First-principles data

Crystal, Space group, System, Functional, Remark, Result
Co4PtNi8, #12, "(100)-oriented surface, 7.8 Å thin film", HSE12s, doubtful: it includes the strain energy of another functional's geometry, surface energy 0.99 J/m2
Pt3In, #194, -, r2SCAN+SOC, -, density of states within about 0.4 eV of the Fermi level 0.684 states/eV per atom